{"compound": "hexagonal ZrCuSn", "space_group": "P6_3mc", "method": "MACE-MPA-0 (machine-learned potential)", "remark": "without LO-TO splitting", "highest Γ-point phonon frequency [1/cm]": 205}
{"compound": "Sn3Se2S4", "system": "sheet", "method": "DFT (PBEsol)", "IP [eV]": 6.43}
{"compound": "orthorhombic Mg2La3Au3Sn", "space_group": "Amm2", "system": "(010)-oriented surface, thickness t = 19.6 Å", "method": "DFT (r2SCAN)", "mean nearest-neighbor separation [Å]": 2.960, "vertical distance between the film's topmost and bottommost nuclei [Å]": 18.10, "minimum distance between any two atoms [Å]": 2.787}
{"compound": "YInGaN3", "space_group": "P21", "method": "SCAN+rVV10", "average electron effective mass [m_0]": 0.33}
{"compound": "monoclinic LuSi", "space_group": "P2_1/m", "method": "DFT (PBEsol)", "bulk elastic modulus [GPa]": 104}
{"compound": "tetragonal Hf2Pt9Ga", "space_group": "P4/mmm", "system": "neutral Pt antisite on the Hf site (Pt(Hf)), 24-site supercell, all Δμ = 0 relative to the elemental phases", "method": "r2SCAN+SOC", "defect formation enthalpy ΔH_f [eV]": 5.15}
{"compound": "monoclinic Si3CSn2", "space_group": "Cm", "method": "PET-OMAD-S (machine-learned potential)", "remark": "without LO-TO splitting", "highest Γ-point phonon frequency [1/cm]": 758}
{"compound": "tetragonal RhPdAs", "space_group": "P4/nmm", "system": "(100)-oriented surface, thickness t = 9.6 Å", "method": "DFT (r2SCAN)", "work function φ [eV]": 4.76}
{"compound": "monoclinic PdNb2S6", "space_group": "C2/m", "system": "substitutional W on the Nb site (W(Nb)), 1 out of 6", "method": "rVV10", "average DOS within approximately ±0.4 eV of the Fermi level [states/eV per atom]": 0.203}
{"compound": "monoclinic Sc2Se3", "space_group": "P2_1/m", "system": "(010)-oriented surface, thickness t = 5.7 Å", "method": "PET-OMat-S (machine-learned potential)", "surface energy per unit area [J/m^2]": 0.68}
{"compound": "monoclinic MgCd5S2Se4", "space_group": "Cm", "method": "DFT (r2SCAN)", "average electron effective mass [m_0]": 0.14}
{"compound": "GaAl2B2P2N3", "space_group": "Cm", "method": "TM", "remark": "doubtful: it includes the strain energy of another functional's geometry", "alloy formation enthalpy from the Imm2 parent compounds GaAl2B2N5 and GaAl2B2P5 [meV per atom]": 273.8}
{"compound": "tetragonal Cs4RuO4", "space_group": "I4/m", "system": "(100)-oriented surface, thickness t = 8.5 Å", "method": "HISS", "remark": "not the ground state", "magnetic moment [μ_B/atom]": 0.22}
{"compound": "tetragonal InGaAl2N4", "space_group": "I-42m", "system": "substitutional Mg on the Al site (Mg(Al)), 1 out of 8", "method": "DFT (PBEsol)", "remark": "doubtful", "substitution energy E_sub [eV]": 2.99}
{"compound": "cubic Ag", "space_group": "Fm-3m", "system": "(311)-oriented surface, thickness t = 7.3 Å", "method": "DFT (LDA)", "work function φ [eV]": 4.67, "observed": "Ag (Fm-3m): work function = 4.26 eV (pure bulk)"}
{"compound": "Cr4AgZnTe8", "space_group": "F-43m", "method": "DFT (PBEsol)", "E_f [eV atom⁻¹]": -0.16}